Calculated properties

When Ni incorporated on the Si sublattice (Ni_{Si}) in 4H-carborundum [P63mc] (4H polytype, charge -1, spin 3/2, on the hexagonal site of Si, about C3v symmetry, nucleus: Ni with 4 C at 1.97 to 1.99 Å, part of the defect and with the most spin) is calculated with r²SCAN on HSE06 geometries, the net spin on the atom (in its Voronoi cell) is 1.578 electrons.
When interstitial Ti in diamond cubic Si [Fd-3m] (charge +1, spin 3/2, about Td symmetry, nucleus: Ti with 10 Si at 2.47 to 2.77 Å, part of the defect and with the most spin) is calculated with DD-PBE0 on HSE06 geometries, the net spin on the atom (in its Voronoi cell) is 1.404 electrons.
We ran HSE06 hybrid DFT on Ag on Si's site in alpha-quartz SiO2 [P3221] (charge -2, spin 1/2, about C2 symmetry, nucleus: Si with 4 O at 1.55 to 1.66 Å, 3.34 Å from the atom with the most spin, mean of 2 alike) and found that its net spin on the atom (in its Voronoi cell) is 0.003 electrons, its net p spin on the atom (in its PAW sphere) is 0.001 electrons and its net d spin on the atom (in its PAW sphere) is 0.002 electrons.
We ran HSE06 hybrid DFT on interstitial O in monoclinic HfO2 [P21/c] (charge +1, spin 1/2, about C1 symmetry, nucleus: Hf with 8 O at 2.08 to 2.28 Å, 2.17 Å from the atom with the most spin) and found that its net spin on the atom (in its Voronoi cell) is -0.013 electrons, its net p spin on the atom (in its PAW sphere) is -0.001 electrons and its net d spin on the atom (in its PAW sphere) is -0.012 electrons.
We ran PBEsol on HSE06 geometries on a Ti–H defect pair (Ti_{Si}–H_{i}) in β-trisilicon tetranitride (charge -2, spin 1/2, about Cs symmetry, nucleus: Ti with 1 H at 1.78 Å and 4 N at 1.93 to 2.07 Å, part of the defect and with the most spin) and found that its net spin on the atom (in its Voronoi cell) is 0.725 electrons.